Calculated properties

Q: What does DFT-r2SCAN give for a (110)-oriented Pd₄Au surface in Immm, #71?
A: The work function φ is 5.3 eV.

Q: What does DFT-r2SCAN give for a (111)-oriented TiCuGa₂ surface in P4/mmm, #123?
A: The work function φ is 4.3 eV.

Q: What does DFT-r2SCAN give for a (121)-oriented LiLaPd₂ surface in Pmmn, #59?
A: The work function φ is 3.4 eV.

Task: estimate the DFT-PBEsol result for a (211)-oriented Nb₃Ge₂ surface in P4/mbm, #127.
Answer: work function φ 4.3 eV